CsWCl6 in C2/c, (10-1) surface plane, terminated by Cl over Cl and Cl; r2SCAN+U+rVV10; mean of the two principal surface stresses (tension positive) 0.1 N/m
Ta2PdSe6 in C2/m; r2SCAN+rVV10; layer thickness between outermost atomic planes 3.87 Å; interlayer distance in the bulk crystal 6.21 Å; closest interlayer contact distance 3.55 Å
Sc5TiCu6 in Immm; r2SCAN; cell volume per atom 16.5 Å³/atom
rock-salt SrS in Fm-3m, (100) surface, ending in SrS over SrS; r2SCAN+rVV10; mean of the two principal surface stresses (tension positive) 0.9 N/m